* SrSnS2 [R-3m]: mBEEF theoretical smallest direct gap 1.793 eV
* YAg2In2 [I4/mmm]: HSE06 (remark: without LO-TO splitting) top zone-centre optical mode 197 cm^-1